- host-network oxygen near the interface of a-In₂O₃ covered by a-HfO₂, 1.7 Å into the amorphous HfO2 from interface 2, total charge +1, reaction: O-H → H on another O, sought towards the channel's middle: HISS (remark: one path at one site in one model; not checked against measurements) forward activation energy 0.15 eV
- gas-phase reaction Sc(Me-amd)3 → Sc(CH3NC(CH2)NCH3)(Me-amd) + HMe-amd, HMe-amd: N,N'-dimethylacetamidine, Me-amd: N,N'-dimethylacetamidinate: transition-state theory on PBE0-D3(BJ) with Lindemann falloff (remark: the same calculation in ωB97M-V missed its lab check on main-group rates; the saddle lies below the separated products) log₁₀ kub (s⁻¹), upper bound at T = 300 °C and p(N₂) = 100 Pa -6.2